DFT results

With PBEsol, we obtain for Ca2HfGeO6 (space group P4/mmm) (remark: doubtful) a hole conductivity effective mass (directional harmonic mean) of 1.353 m0.